DFT results

| compound | symmetry | functional | real part of the relative permittivity at 633 nm | dielectric loss factor ε″ at 633 nm wavelength |
|---|---|---|---|---|
| InSc$_2$Sn$_3$ | I4$_1$/amd | r2SCAN | -4.0 | 22 |
| In$_2$SeSn | I$\bar{4}$2d | r2SCAN+rVV10 | 10 | 13 |
| InNi$_2$RhSc$_4$ | R$\bar{3}$m | r2SCAN | 0.59 | 12 |
| Al$_2$IrLa | Cmcm | r2SCAN | -1.9 | 17 |
| Tl2Se | P-3m1 | r2SCAN+rVV10 | 19 | 11 |
| BiNiZr$_3$ | P2$_1$/m | r2SCAN | 3.7 | 17 |
| Al$_8$Cu$_4$Nd | I4/mmm | r2SCAN | -2.8 | 32 |
| CaPt$_2$Si$_2$ | P4/nmm | r2SCAN | -8.8 | 12 |
| CaScSe$_2$ | P4/nmm | r2SCAN | 1.3 | 1.2 |
| Y2PdGa | P21/m | r2SCAN | -6.9 | 13 |
| Mg3InGa4 | Pmma | r2SCAN | -35 | 21 |
| GaLa$_3$Si | P2$_1$/m | r2SCAN | -2.3 | 19 |